* near-interfacial arsenic vacancy in the Al$_2$O$_3$/In$_{0.5}$Ga$_{0.5}$As(110) system, 0.6 Å into the In0.5Ga0.5As from interface 1, the upper (110) face of In0.5Ga0.5As against Al2O3, at a site bonded to 1 Al + 2 Ga + 1 In: HISS (remark: one site in one model; one charge is only metastable; the same calculation in HSE06 missed its lab check) +3/+1 CTL relative to the In$_{0.5}$Ga$_{0.5}$As VBM -0.09 eV, +2/+1 CTL relative to the In$_{0.5}$Ga$_{0.5}$As VBM -0.28 eV